DFT results

gaseous AsMe2(NEtMe), name: (ethylmethylamino)dimethylarsine / ωB97X-D3(BJ) / zero-point energy: 5.064 eV